formula  symmetry  lab value  method  compression modulus [GPa]
C1 Hf1 N2 Ti2  I4/mmm  -  PET-OMat-S (machine-learned potential)  253
AgPdSn  I4/mmm  -  PBEsol  120
As1 Ga6 N5  P31m  -  GFN1-xTB (tight binding)  85
Ge7 Pb1  P3m1  -  PET-OMat-S (machine-learned potential)  48
Pt1 Rb2 Si2  P3̄m1  -  PBE  21
zinc-blende CdS  F4̄3m  CdS (P63mc): bulk modulus 64.3 GPa  LDA  78
Si8 Ta1 Ti2 Zr1  Amm2  -  PET-MAD-S 1.6 (machine-learned potential)  136
ordered Zn₀.₅Hg₀.₅S  P4̄m2  -  PBEsol  70